Al₁₆Fe₃Y₄ in P4/mmm was studied in DFT-r2SCAN, where its logarithmic volume derivative of the magnetic moment equals 1.76 and its bulk modulus −V(∂P/∂V) equals 87.9 GPa.
Within DFT-r2SCAN, Be₂RaAs₂ in I4/mmm is found to have an electron band mass of 0.50 m_0.